With DFT (r2SCAN), we obtain for a Zn atom (bonded to 4 O; 3.78 Å from the defect) at interstitial H (charge -1; as H on metal; nearest metals Zn at 1.6 Å, Zn at 1.8 Å, Zn at 3.3 Å, Ga at 3.4 Å and Ga at 3.7 Å) in low-density amorphous InGaZnO4 (5.24 g/cm³) (remark: not checked against measurements; a learned potential made the glass; usually not the lowest form at this charge; without the cell's charged background, about 0.2 eV higher per unit of positive charge; with the core hole its sign may differ) an initial-state Zn 1s binding-energy shift (relative to its element's mean in the defect-free film) of 0.04 eV and an initial-state Zn 1s binding-energy shift (relative to the same atom without the defect) of 0.03 eV.
With DFT (r2SCAN), we obtain for a Zn atom (bonded to 4 O; 2.88 Å from the defect) at interstitial H (charge -1; as a hydroxyl; nearest metals Zn at 2.5 Å, In at 2.6 Å, Zn at 2.6 Å, Zn at 2.9 Å and Zn at 3.0 Å) in amorphous mixed oxide of indium, gallium and zinc in the atomic proportions 1:1:2 (remark: not checked against measurements; a learned potential made the glass; it may ionize in a larger cell; metals trap two of the electrons, and in HSE06 such forms are almost never as stable as charge +1; includes a lasting rearrangement of the glass; without the cell's charged background, about 0.2 eV higher per unit of positive charge; with the core hole its sign may differ) an initial-state Zn 1s binding-energy shift (relative to its element's mean in the defect-free film) of 0.54 eV and an initial-state Zn 1s binding-energy shift (relative to the same atom without the defect) of 0.33 eV.
Calculations on a Zn atom (bonded to 4 O; to 3 O without the defect; 2.99 Å from the defect) at an O vacancy holding one H (charge +1; as H on metal; the missing O was bonded to 2 In, 1 Ga and 1 Zn; nearest metals In at 2.1 Å, In at 2.3 Å, Ga at 2.3 Å, Zn at 3.0 Å and Zn at 3.4 Å) in amorphous mixed oxide of indium, gallium and zinc in the atomic proportions 2:1:3 with DFT (r2SCAN) (remark: not checked against measurements; a learned potential made the glass; without the cell's charged background, about 0.2 eV higher per unit of positive charge; with the core hole its sign may differ) yield an initial-state Zn 1s binding-energy shift (relative to its element's mean in the defect-free film) of 0.57 eV and an initial-state Zn 1s binding-energy shift (relative to the same atom without the defect) of -0.36 eV.
With DFT (r2SCAN), we obtain for a Zn atom (neighbours O at 1.94, 1.96 and 2.10 Å; H at 1.57 Å; nearest metal Zn at 2.82 Å; 1.57 Å from the defect) at an O vacancy holding one H (charge -1; as H on metal; the missing O was bonded to 1 In and 3 Zn; nearest metals In at 1.4 Å, Zn at 1.8 Å, Zn at 2.1 Å, Zn at 2.7 Å and Zn at 3.3 Å) in In-Zn-O in the amorphous phase (In:Zn at. ratio 1:3) (remark: not checked against measurements; a learned potential made the glass; it may ionize in a larger cell; metals trap two of the electrons, and in HSE06 such forms are almost never as stable as charge +1; without the cell's charged background, about 0.2 eV higher per unit of positive charge; with the core hole its sign may differ) an initial-state Zn 1s binding-energy shift (relative to its element's mean in the defect-free film) of 0.37 eV and an initial-state Zn 1s binding-energy shift (relative to the same atom without the defect) of 0.27 eV.
Calculations on a Zn atom (with a share of the trapped electrons; neighbours O at 1.93 and 2.03 Å; nearest metal Zn at 2.42 Å; 1.53 Å from the defect) at an O vacancy (charge 0; the missing O was bonded to 1 In and 3 Zn; nearest metals Zn at 1.5 Å, Zn at 1.7 Å, Zn at 1.8 Å, In at 2.3 Å and Zn at 3.3 Å) in amorphous In-Ga-Zn oxide (In:Ga:Zn = 1:1:4) with DFT (r2SCAN) (remark: not checked against measurements; a learned potential made the glass; with the core hole its sign may differ) yield an initial-state Zn 1s binding-energy shift (relative to its element's mean in the defect-free film) of 1.50 eV and an initial-state Zn 1s binding-energy shift (relative to the same atom without the defect) of 1.51 eV.
Calculations on a Zn atom (bonded to 4 O; 4.00 Å from the defect) at an O vacancy holding one H (charge +1; as H on metal; the missing O was bonded to 1 Ga and 3 Zn; nearest metals Zn at 1.5 Å, Zn at 2.1 Å, Zn at 2.1 Å, Ga at 2.4 Å and Zn at 3.4 Å) in Ga-Zn-O in the amorphous phase (Ga:Zn at. ratio 1:5) with DFT (r2SCAN) (remark: not checked against measurements; a learned potential made the glass; without the cell's charged background, about 0.2 eV higher per unit of positive charge; with the core hole its sign may differ) yield an initial-state Zn 1s binding-energy shift (relative to its element's mean in the defect-free film) of 0.08 eV and an initial-state Zn 1s binding-energy shift (relative to the same atom without the defect) of 0.12 eV.